Simulation summary

| crystal | symmetry | case | functional | remark | result |
|---|---|---|---|---|---|
| La2PdZnAs2O2 | P-4m2, No. 115 | [100] axis strained uniaxially by +1.6% | DFT (PBEsol) | - | electronic DOS in a window of about ±0.2 eV centered on the Fermi energy 0.444 states/eV per atom; energy relative to the unstrained structure 1.280 meV atom⁻¹; uniaxial stress σ (positive in tension) 1.615 GPa |
| MoRhAg | Imm2 | - | r2SCAN meta-GGA | - | electronic DOS in a window of about ±0.2 eV centered on the Fermi energy 0.665 states/eV per atom; average electron speed at the Fermi level 4.093 10⁵ m/s; orientationally averaged unscreened plasma frequency 4.839 eV; direction-averaged ρλ 10.40 10⁻¹⁶ Ω m² |
| ScZrV2P2 | I4mm | - | OFR2 | - | electronic DOS in a window of about ±0.2 eV centered on the Fermi energy 0.400 states/eV per atom |
| intermetallic Cu2Au2Ag | C2/c, No. 15 | +1.5% isotropic strain within the (001) plane | v2-sregTM | - | electronic DOS in a window of about ±0.2 eV centered on the Fermi energy 0.286 states/eV per atom |
| ordered Cd1.5Zn0.5In | P4/mmm, No. 123 | - | WC+SOC | - | electronic DOS in a window of about ±0.2 eV centered on the Fermi energy 0.384 states/eV per atom |
| yttrium hafnium phosphide Y2HfP3 | P-3m1, No. 164 | - | BEEF-vdW | - | electronic DOS in a window of about ±0.2 eV centered on the Fermi energy 0.260 states/eV per atom; orientationally averaged unscreened plasma frequency 3.985 eV; in-plane Drude plasma frequency 4.375 eV; c-axis unscreened plasma energy 3.060 eV; direction-averaged ρλ 22.89 10⁻¹⁶ Ω m²; in-plane ρ0 × λ (⊥ c) 19.00 10⁻¹⁶ Ω m² |
| intermetallic CoCuAg8 | Cmmm, No. 65 | constrained to the CoCuPt8 lattice | SOGGA | doubtful | electronic DOS in a window of about ±0.2 eV centered on the Fermi energy 0.542 states/eV per atom |
| rubidium iridium arsenide RbIr2As2 | I4/mmm, No. 139 | - | HSE06 hybrid DFT | - | electronic DOS in a window of about ±0.2 eV centered on the Fermi energy 0.214 states/eV per atom |
| HfMoSi2C4 | P3m1, No. 156 | -2% isotropic strain within the (0001) plane | r2SCAN meta-GGA | doubtful: the average over energy may be far from the value at the Fermi level itself, and can even change the other way | electronic DOS in a window of about ±0.2 eV centered on the Fermi energy 0.418 states/eV per atom |
| B2 PdAl | Pm-3m | +1.2% biaxial strain in the (001) plane | DFT-LDA | - | electronic DOS in a window of about ±0.2 eV centered on the Fermi energy 0.313 states/eV per atom; average electron speed at the Fermi level 10.46 10⁵ m/s |
| intermetallic HfPdAgAl | F-43m, No. 216 | - | MS-PBEl | - | electronic DOS in a window of about ±0.2 eV centered on the Fermi energy 0.390 states/eV per atom; average electron speed at the Fermi level 5.409 10⁵ m/s |
| VNi | P4/mmm | - | HSE06 hybrid DFT | - | electronic DOS in a window of about ±0.2 eV centered on the Fermi energy 0.607 states/eV per atom; average electron speed at the Fermi level 4.794 10⁵ m/s |
| Al2AgCu5 | P4/mmm | - | DFT (PBEsol) | - | electronic DOS in a window of about ±0.2 eV centered on the Fermi energy 0.303 states/eV per atom; polycrystalline shear modulus in the Voigt-Reuss-Hill approximation 43.45 GPa; E_Hill 118.5 GPa; elastic stiffness c11 175.3 GPa; elastic stiffness c12 122.7 GPa; elastic stiffness c13 138.1 GPa |
| Ta2TiSi2C5 | P3m1, No. 156 | - | r2SCAN+rVV10+SOC | - | electronic DOS in a window of about ±0.2 eV centered on the Fermi energy 0.287 states/eV per atom |
| intermetallic TaRh2Al | Fm-3m, No. 225 | - | WC | - | electronic DOS in a window of about ±0.2 eV centered on the Fermi energy 1.070 states/eV per atom; average electron speed at the Fermi level 2.506 10⁵ m/s |
| AuIn2 | I4/mcm | - | PBEsol+SOC | - | electronic DOS in a window of about ±0.2 eV centered on the Fermi energy 0.366 states/eV per atom |